| compound | symmetry | functional | result | expt. |
|---|---|---|---|---|
| ordered SnSe$_{1.25}$Te$_{0.75}$ | Cm | PBE+D3(BJ) | ρ 6.031 g/cm³; mean NN distance 2.755 Å; lattice parameter along the a axis 24.41 Å; lattice parameter b 4.270 Å; lattice parameter c 6.882 Å; cell angle beta (conventional cell) 105.9 deg | - |
| TiTaRuCo | Pmmm | PBEsol | ρ 11.35 g/cm³; mean NN distance 2.630 Å; lattice parameter along the a axis 3.039 Å; lattice parameter b 4.293 Å; lattice parameter c 4.362 Å; ⟨d$_{NN}$⟩ (Co site, 14-fold coordination) 2.819 Å | - |
| MoNa2O6Ti | #123 | PBE | ρ 4.042 g/cm³; mean NN distance 2.048 Å; lattice parameter along the a axis 3.877 Å; lattice parameter c 7.811 Å; ⟨d$_{NN}$⟩ (Na site, 4-fold coordination) 2.584 Å | - |
| MgCd2GeO4 | Amm2 | PBE | ρ 5.574 g/cm³; mean NN distance 2.037 Å; lattice parameter along the a axis 3.711 Å; lattice parameter b 6.642 Å; ⟨d$_{NN}$⟩ (Ge site, 4-fold coordination) 1.962 Å | - |
| Ti$_2$NbMoSi$_8$ | Pmm2 | PBE | ρ 4.858 g/cm³; mean NN distance 2.509 Å; lattice parameter along the a axis 3.531 Å; lattice parameter b 3.572 Å; lattice parameter c 13.80 Å; ⟨d$_{NN}$⟩ (Mo site, 10-fold coordination) 2.689 Å | - |
| Ni$_2$Cu$_3$Al$_5$ | P4/mmm | PBE | ρ 5.726 g/cm³; mean NN distance 2.535 Å; lattice parameter along the a axis 2.908 Å; lattice parameter c 15.19 Å; ⟨d$_{NN}$⟩ (Ni site, 14-fold coordination) 2.679 Å | - |
| LaInOTe | R3m | PBEsol | ρ 6.457 g/cm³; mean NN distance 2.631 Å; lattice parameter along the a axis 4.030 Å; lattice parameter c 21.79 Å; ⟨d$_{NN}$⟩ (O site, 3-fold coordination) 2.332 Å | - |
| Fe$_2$GaB$_2$ | Cmmm | PBE | ρ 7.169 g/cm³; mean NN distance 2.017 Å; lattice parameter along the a axis 2.940 Å; lattice parameter b 11.07 Å; lattice parameter c 2.889 Å; ⟨d$_{NN}$⟩ (Ga site, 2-fold coordination) 2.306 Å | - |
| tin carbide | P6$_3$/mmc | r2SCAN+D3(BJ) | ρ 4.755 g/cm³; mean NN distance 2.058 Å; lattice parameter along the a axis 3.565 Å; lattice parameter c 8.294 Å; ⟨d$_{NN}$⟩ (Sn site, 3-fold coordination) 2.058 Å | - |
| Sc$_2$GaAlN$_4$ | Imm2 | PBEsol | ρ 4.946 g/cm³; mean NN distance 2.082 Å; lattice parameter along the a axis 4.361 Å; lattice parameter b 4.370 Å; lattice parameter c 17.10 Å | - |
| Fe$_2$PtPd | I4/mmm | PBE | ρ 12.33 g/cm³; mean NN distance 2.684 Å; lattice parameter along the a axis 7.707 Å; lattice parameter c 7.496 Å | - |
| Cs2CuAsI6 | Fm-3m | PBE | ρ 4.947 g/cm³; mean NN distance 3.127 Å; lattice parameter along the a axis 11.61 Å; ⟨d$_{NN}$⟩ (I site, 2-fold coordination) 2.903 Å | - |
| PbGeCO | P3m1 | rev-vdW-DF2 | ρ 7.840 g/cm³; mean NN distance 2.064 Å; lattice parameter along the a axis 3.330 Å; lattice parameter c 6.789 Å; ⟨d$_{NN}$⟩ (Ge site, 4-fold coordination) 1.961 Å | - |
| MnCoPd$_3$Fe$_3$ | P$\bar{4}$m2 | PBE | ρ 9.185 g/cm³; mean NN distance 2.604 Å; lattice parameter along the a axis 3.752 Å; lattice parameter c 7.712 Å; ⟨d$_{NN}$⟩ (Fe site, 12-fold coordination) 2.659 Å | - |
| Hf$_3$GeO$_8$ | P$\bar{4}$m2 | r2SCAN | ρ 9.480 g/cm³; mean NN distance 1.991 Å; lattice parameter along the a axis 3.498 Å; lattice parameter c 10.54 Å; ⟨d$_{NN}$⟩ (Ge site, 4-fold coordination) 1.950 Å | - |
| gallium phosphide | R$\bar{3}$m | PBE | ρ 3.982 g/cm³; mean NN distance 2.309 Å; lattice parameter along the a axis 3.883 Å; lattice parameter c 19.30 Å; minimum Ga–neighbor distance d$_{min}$ 2.403 Å | GaP (zinc blende, F-43m): density = 4.138 g/cm³ |